First-principles data

Q: What does DFT-LDA give for HfO2 in the orthorhombic Pbcn structure with 6.25% Ti substitution on the cation sublattice (polar-phase (001) in-plane lattice, ε∥ = +1%, this phase in its lowest-energy epitaxial orientation, single quasirandom Hf30Ti2O64 supercell) (remark: not checked against measurements)?
A: The shortest pseudocubic lattice parameter is 5.008 Å, the intermediate pseudocubic lattice parameter is 5.222 Å and the longest pseudocubic lattice parameter is 5.493 Å.

Task: estimate the r2SCAN meta-GGA result for non-polar orthorhombic (Pbcn) ZrO2 with Se on 3.12% of the anion sites (σ = 0, Zr32O62Se2 supercell) (remark: not checked against measurements).
Answer: shortest pseudocubic lattice parameter 5.056 Å, intermediate pseudocubic lattice parameter 5.257 Å and longest pseudocubic lattice parameter 5.724 Å

Q: What does DFT-LDA give for La-doped monoclinic Hf0.25Zr0.75O2 (P21/c) with La on 6.25% of cation sites and charge-compensating vacancies on 1.56% of O sites (zero stress, one Zr23Hf7La2O63 special quasirandom structure (SQS)) (remark: not checked against measurements)?
A: The shortest pseudocubic lattice parameter is 5.096 Å, the intermediate pseudocubic lattice parameter is 5.211 Å and the longest pseudocubic lattice parameter is 5.238 Å.

Task: estimate the DFT (PBEsol) result for Hf0.5Zr0.5O2:Ti (Pca2₁, Ti on 12.5% of cation sites) (polar-phase (111) in-plane lattice, ε∥ = -2%, this phase in its lowest-energy epitaxial orientation, single quasirandom Hf14Zr14Ti4O64 supercell) (remark: not checked against measurements).
Answer: shortest pseudocubic lattice parameter 4.967 Å, intermediate pseudocubic lattice parameter 4.986 Å and longest pseudocubic lattice parameter 5.174 Å

Task: estimate the DFT-LDA result for vacancy-compensated C-doped tetragonal HfO2 (P42/nmc), with C on 3.12% of anion sites and vacancies on 3.12% of O sites (σ = 0, Hf32C2O60 supercell) (remark: not checked against measurements; the tetragonal cell is distorted, and is tetragonal only on average).
Answer: shortest pseudocubic lattice parameter 5.023 Å, intermediate pseudocubic lattice parameter 5.036 Å and longest pseudocubic lattice parameter 5.081 Å

Q: What does DFT-LDA give for Lu-doped tetragonal (P42/nmc) HfO2 with Lu on 6.25% of cation sites and compensating vacancies on 1.56% of O sites (polar-phase (111) in-plane lattice, ε∥ = +2%, this phase in its lowest-energy epitaxial orientation, single quasirandom Hf30Lu2O63 supercell) (remark: not checked against measurements; the tetragonal cell is distorted, and is tetragonal only on average)?
A: The shortest pseudocubic lattice parameter is 5.040 Å, the intermediate pseudocubic lattice parameter is 5.058 Å and the longest pseudocubic lattice parameter is 5.138 Å.

Q: What does r2SCAN+rVV10 give for polar orthorhombic (Pca21) ZrO2 with Ga on 6.25% of the cation sites and compensating vacancies on 1.56% of the O sites (polar-phase (001) in-plane lattice, ε∥ = -3%, this phase in its lowest-energy epitaxial orientation, single quasirandom Zr30Ga2O63 supercell) (remark: not checked against measurements)?
A: The shortest pseudocubic lattice parameter is 4.899 Å, the intermediate pseudocubic lattice parameter is 5.103 Å and the longest pseudocubic lattice parameter is 5.320 Å.

Task: estimate the r2SCAN+rVV10 result for non-polar orthorhombic (Pbcn) HfO2 with Pr on 12.5% of the cation sites and compensating vacancies on 3.12% of the O sites (stress-free, one quasi-random Hf28Pr4O62 cell) (remark: not checked against measurements).
Answer: shortest pseudocubic lattice parameter 5.058 Å, intermediate pseudocubic lattice parameter 5.177 Å and longest pseudocubic lattice parameter 5.510 Å